Computed values

Crystal & Symmetry & Case & Functional & Result \\
\hline
tetragonal Pt & #139 & - & HSE12s & density of states within about 0.4 eV of the Fermi level 1.186 states/eV per atom \\
MgB2F8 & C2/m & neutral F vacancy (site 1 of 3), 33-atom cell & rVV10 & net spin moment of the cell 1 μB; largest spin moment on one atom 0.143 μB \\
Ca2Pd6Ge3 & P-62m & - & PET-OMAD-S (machine-learned potential) & shear modulus (Hill average) 32.66 GPa; Young's modulus (Hill average) 88.88 GPa; elastic constant C11 139.5 GPa; elastic constant C12 91.62 GPa; elastic constant C13 83.81 GPa; elastic constant C33 161.5 GPa \\
Mo2O3 & R-3c & (10-11) surface, 9.7 Å film & SOGGA & work function 3.96 eV \\